- NpP2O6F2 in C2/m: r2SCAN+rVV10 maximum spin moment within an atomic sphere 2.60 Bohr magnetons